First-principles data

- Sn3GeF8 (C2): DFT (PBE) (remark: doubtful: it includes the strain energy of another functional's geometry) energy of mixing from SnF2 and GeF2 in the P41212 structure -0.777 meV/atom